Within r2SCAN, the (011̄1) surface of trigonal Sr₃HfTi₂O₉ (P3̄m1, trigonal) (HfTi₂O₆ termination above Sr₃O₃ and, on the other side, Sr₃O₃ termination above HfTi₂O₆) is found to have a mean E_surf of 1.23 J/m2, an occupied surface-state level above the bulk VBM of 0.90 eV and a mean direction-averaged surface stress (tensile positive) of 1.7 N/m.

The (110) surface of tetragonal BeZnSi₂As₄ (I4̄, tetragonal) (BeSiAs₂ termination above ZnSiAs₂, from the bulk band edges) was studied in r2SCAN, where its valence band maximum below the vacuum level equals 5.4 eV.